Simulation summary

formula  symmetry  case  functional  remark  result
B<sub>4</sub>C  Cm, #8  Ti at an interstitial site  r2SCAN with HSE06 band edges  a lower state may be missing; less sure for a partly filled d or f shell; the host's gap may be too narrow  transition level ε(2-/-) measured from the VBM 3.43 eV; transition level ε(2-/-) measured down from the CBM 0.37 eV
beta-Ga2O3  C2/m  F on O's site, on the 4i site with 3 Ga neighbours at a mean 1.91 Å  DD-RSH-CAM + a hydrogenic model with r2SCAN's band mass  the host's gap may be too wide; this method missed its lab check  transition level ε(0/+) measured from the VBM 5.72 eV; transition level ε(0/+) measured down from the CBM 0.03 eV
gallium nitride GaN  -  B-for-N substitution  DD-RSH-CAM  -  transition level ε(0/4+) measured from the VBM 1.75 eV; transition level ε(0/4+) measured down from the CBM 1.89 eV; transition level ε(-/0) measured from the VBM 2.16 eV; transition level ε(-/0) measured down from the CBM 1.47 eV; transition level ε(2-/-) measured from the VBM 2.82 eV; transition level ε(2-/-) measured down from the CBM 0.81 eV
alpha-Al2O3  R-3c  Ca on Al's site, net spin 3 μB at charge +2 and 2 μB at charge +1  HSE06  the spin is unsure  transition level ε(+/2+) measured from the VBM 0.28 eV; transition level ε(+/2+) measured down from the CBM 7.83 eV
alpha-BeO  -  Sb-for-Be substitution  r2SCAN with HSE06 band edges  an unsure finite-size correction; the host's gap may be too narrow  transition level ε(2+/3+) measured from the VBM 2.83 eV; transition level ε(2+/3+) measured down from the CBM 6.73 eV; transition level ε(+/2+) measured from the VBM 3.16 eV; transition level ε(+/2+) measured down from the CBM 6.40 eV; transition level ε(3-/2-) measured from the VBM 7.91 eV; transition level ε(3-/2-) measured down from the CBM 1.66 eV
single layer of 2H-WS<sub>2</sub> in vacuum with two adjacent sulfur atoms missing from the same plane  -  -  r2SCAN+rVV10 + spin-orbit coupling  such values missed their lab check  transition level ε(-/0) measured from the VBM 1.43 eV; transition level ε(-/0) measured down from the CBM 0.28 eV; vacuum-referenced (0/-1) charge transition level -4.29 eV
substitutional nitrogen impurity (N_O) in low-density (5.24 g cm⁻³) amorphous InGaZnO<sub>4</sub>  -  O site, first coordination shell in the undefected structure: 2 Ga (1.80, 1.87 Å) + 1 Zn (1.95 Å)  r2SCAN  a learned potential made the glass; not checked against measurements, and a related check on crystals missed; one site in one model  transition level ε(-/+) measured from the VBM 0.43 eV
4H-SiC  -  Fe-for-Si substitution, lowest-energy structure taken separately for each charge  HSE06  the spin is unsure; not checked against measurements  transition level ε(0/+) measured from the VBM 0.54 eV; pressure coefficient of the (+1/0) transition level relative to the valence band maximum 7 meV/GPa; pressure dependence of the (+1/0) level depth below E<sub>C</sub>, d(E<sub>C</sub> − E<sub>T</sub>)/dP -5 meV/GPa
beta-Si3N4  P63/m  Al on Si's site, net spin 1 μB at charge 0 and 0 μB at charge -1  HSE06  -  transition level ε(-/0) measured from the VBM 0.59 eV; transition level ε(-/0) measured down from the CBM 5.18 eV
h-BN  P6<sub>3</sub>/mmc, #194  Mg at an interstitial site  G₀W₀@r2SCAN + r2SCAN+rVV10 relaxation energies  a lower state may be missing; the carriers may be the host's own; an unsure finite-size correction; the host's gap may be too narrow; not converged with the cell's size; not checked against measurements  transition level ε(+/2+) measured from the VBM 4.27 eV
double vacancy of adjoining Mo and Se sites in an unsupported 2H-phase MoSe<sub>2</sub> monolayer  -  -  r2SCAN+rVV10 + spin-orbit coupling  such values missed their lab check  transition level ε(0/+) measured from the VBM -0.05 eV; transition level ε(0/+) measured down from the CBM 1.51 eV; vacuum-referenced (+1/0) charge transition level -5.53 eV; transition level ε(-/0) measured from the VBM 0.75 eV; transition level ε(-/0) measured down from the CBM 0.71 eV; vacuum-referenced (0/-1) charge transition level -4.73 eV
magnesium oxide MgO  -  Ti-for-Mg substitution, lowest-energy structure taken separately for each charge  r2SCAN  not checked against measurements  transition level ε(+/2+) measured from the VBM 2.60 eV; pressure coefficient of the (+2/+1) transition level relative to the valence band maximum -6 meV/GPa; pressure dependence of the (+2/+1) level depth below E<sub>C</sub>, d(E<sub>C</sub> − E<sub>T</sub>)/dP 68 meV/GPa